Computed values

PBEsol run on zinc-blende AlAs (F-43m), Si on Al's site, charge +1 finished: distance from Si to As (the 4 nearest As) = 2.40 Å, stretching force constant between Si and As (the 4 nearest As) = 6.2 eV/Å²